Calculations on TaMo3SeS5Te2 (Cm) with PET-OMAD-S (machine-learned potential) (remark: doubtful: it includes the strain energy of another functional's geometry) yield a mixing energy relative to TaMo$_3$Se$_6$Te$_2$ and TaMo$_3$S$_6$Te$_2$ in the Cm structure of -7.308 meV/atom.